[HSE06 hybrid DFT] α-Al2O3, Ge_Al, net spin 1 μB at charge -2 and 0 μB at charge -3 (remark: one charge is never the lowest (negative U); such barriers missed their lab check, and real ones can be far lower): electron capture barrier Eb (classical, CCD, initial charge state q = -2) = 0.32 eV, Eb (Marcus), electron capture, q = -2 = 0.25 eV
[r2SCAN on HSE06 geometries] sinoite (Si2N2O), Mn_Si, charge -1, spin 2, about C1 symmetry, nucleus: O with 1 Si at 1.60 Å and 1 Mn at 1.81 Å, 1.81 Å from the atom with the most spin: eQV_zz/h at the ¹⁷O nucleus = -3.30 MHz, local spin population from Voronoi analysis = 0.087 electrons
[r2SCAN meta-GGA] a-Ga2O3, Ga atom (bonded to 4 O; 2.63 Å from the defect) at an O vacancy with one H 3.0 Å away (charge -1; as H on metal; the missing O was bonded to 3 Ga; the metals nearest to the vacant site are Ga at 1.5 Å, Ga at 1.8 Å, Ga at 2.3 Å, Ga at 3.2 Å and Ga at 3.5 Å) (remark: not checked against measurements; a learned potential made the glass; metals trap two of the electrons; without the cell's charged background, about 0.2 eV higher per unit of positive charge; with the core hole its sign may differ): initial-state Ga 1s core-level shift (CLS) from the mean Ga binding energy in the defect-free film = 0.09 eV, defect-induced initial-state shift in the Ga 1s binding energy of the same atom = -0.32 eV
[r2SCAN meta-GGA] gallium zinc oxide (amorphous, 1 Ga per 5 Zn), O atom (bonded to 1 Ga and 3 Zn; 2.98 Å from the defect) at interstitial H (charge +1; as a hydroxyl; nearest metals Zn at 2.3 Å, Zn at 2.3 Å, Zn at 2.5 Å, Zn at 2.6 Å and Zn at 2.6 Å) (remark: not checked against measurements; a learned potential made the glass; without the cell's charged background, about 0.2 eV higher per unit of positive charge; with the core hole its sign may differ): initial-state O 1s core-level shift (CLS) from the mean O binding energy in the defect-free film = 0.68 eV, defect-induced initial-state shift in the O 1s binding energy of the same atom = 0.04 eV
[r2SCAN+rVV10] amorphous SiO2 with 1.4 × 10¹⁴ free OH groups/cm², etch step (*O)SiF3 + HF(g) + NH3(g) → *OH + NH3(g) + SiF4(g) (HF breaking the last Si-O back bond, with NH3 as the proton's relay; once the site has reacted with 2 HF), at the Si that starts bonded to F at 1.56, F at 1.57, F at 1.58 and O at 1.59 Å, whose 1.59 Å bond breaks, 1.45 nm² cell (remark: one patch of a glass that a learned potential made; one site of one small amorphous model; the saddle covers only a later part of the step; the surface is metastable, as it has a lower form): difference in outward supercell dipole between the transition state and the starting surface (TS minus surface) = 0.31 e Å
[r2SCAN meta-GGA] amorphous indium gallium zinc oxide with an atomic ratio of In:Ga:Zn = 1:3:2, Zn atom (bonded to 5 O; to 4 O without the defect; 2.67 Å from the defect) at interstitial H (charge +1; as a hydroxyl; nearest metals Ga at 2.3 Å, Zn at 2.4 Å, Zn at 2.4 Å, Ga at 2.7 Å and Zn at 2.7 Å) (remark: not checked against measurements; a learned potential made the glass; without the cell's charged background, about 0.2 eV higher per unit of positive charge; with the core hole its sign may differ): initial-state Zn 1s core-level shift (CLS) from the mean Zn binding energy in the defect-free film = -0.13 eV, defect-induced initial-state shift in the Zn 1s binding energy of the same atom = -0.26 eV
[r2SCAN+rVV10] bare monoclinic ZrO2(-111), C atom (bonded to 3 H and C; one of 4 alike) of intact adsorbed SiH2(NEt2)2, coverage 0.75 per nm²: r(C-H) = 1.09 angstrom, C-C bond distance = 1.53 angstrom, height above the topmost non-hydrogen atom of the adsorbate-free surface = 2.5 angstrom
[PBEsol on HSE06 geometries] α-GaN, Be_Ga–V_Ga, charge -2, spin 1, about C1 symmetry, nucleus: Ga with 4 N at 1.92 to 1.95 Å, 3.94 Å from the atom with the most spin: ⁶⁹Ga nuclear quadrupole coupling eQV_zz/h = -10.5 MHz, local spin population from Voronoi analysis = 0.001 electrons
[LAK on r2SCAN geometries] indium zinc oxide (amorphous, 1 In per 3 Zn), O atom (neighbours Zn at 1.90 Å (which has 4 O), Zn at 2.02 Å (4 O), Zn at 2.04 Å (4 O), In at 2.07 Å (5 O); 2.38 Å from the defect) at an O vacancy (charge +2; the missing O was bonded to 2 In and 2 Zn; nearest metals Zn at 2.3 Å, Zn at 2.4 Å, In at 2.5 Å, In at 2.6 Å and Zn at 2.9 Å) (remark: such values missed their lab check; a learned potential made the glass): ¹⁷O quadrupolar coupling constant C_Q = -1.91 MHz, quadrupolar asymmetry = 0.51
[PBEsol on HSE06 geometries] 4H-SiC (P63mc), C_Si–Cl_C, 4H polytype, charge 0, spin 1/2, on the hexagonal site of C and the quasi-cubic site of Si, about Cs symmetry, nucleus: C with 3 C at 1.60 to 1.61 Å, part of the defect, 4.25 Å from the atom with the most spin: ¹³C Fermi contact term a = 4.51 MHz, anisotropic ¹³C HFC A_aniso (A∥ = A_iso + 2A_aniso) = 0.13 MHz, local spin population from Voronoi analysis = 0.001 electrons
[HSE06 hybrid DFT] HfZrO4 (Pc), Sc on Hf's site next to interstitial H, polar orthorhombic phase, Hf and Zr in alternate (001) planes, charge -1, spin 1/2, about C1 symmetry, nucleus: H with 1 O at 1.00 Å, 1 Sc at 2.36 Å and 1 Hf at 2.42 Å, part of the defect, 2.6 Å from the atom with the most spin (remark: this charge is never the stable one): isotropic ¹H HFCC a_iso = 5.16 MHz, electron–nuclear dipolar coupling A_dip of ¹H (A∥ = A_iso + 2A_dip) = 17.1 MHz, local spin population from Voronoi analysis = 0.195 electrons, l = 0 projected spin population in the atom's PAW sphere = 0.003 electrons, atomic p spin population ρp (PAW sphere) = 0.012 electrons
[HSE06 hybrid DFT] monoclinic HfO2, Ta_Hf–Y_Hf, charge -1, spin 1/2, about C1 symmetry, nucleus: Hf with 7 O at 2.04 to 2.24 Å, 3.41 Å from the atom with the most spin (remark: hardly checked against measurements for such a metal; the isotropic part lacks core polarization): smallest-magnitude principal value of the ¹⁷⁷Hf hyperfine tensor = 20.1 MHz, intermediate-magnitude principal value of the ¹⁷⁷Hf hyperfine tensor = 20.9 MHz, ¹⁷⁷Hf principal hyperfine coupling constant (largest in magnitude) = 21.4 MHz